monoclinic GeSi<sub>2</sub>O<sub>6</sub> (C2) | r²SCAN | net moment: 0.0 μB/atom
hexagonal LuRh<sub>3</sub>B<sub>2</sub> (P6/mmm) | r²SCAN | net moment: 0.0 μB/atom
trigonal CdSb<sub>2</sub>O<sub>6</sub> (P-31m) | r²SCAN | net moment: 0.0 μB/atom
monoclinic AsTe<sub>2</sub> (C2/m) | vdW-DF-cx | net moment: 0.0 μB/atom